Simulation summary

vdW-DF-cx predicts that the (010) surface of baddeleyite-type NbNO (P21/c) (10.0 Å film) has an ionization potential of 3.05 eV. DFT-PBE predicts that the (110) surface of zinc-blende InSb (F-43m) (7.0 Å film) has an ionization potential of 4.60 eV. Measurements on it find an ionisation energy of 4.84 eV (single crystal, (110) face, 1x1 surface).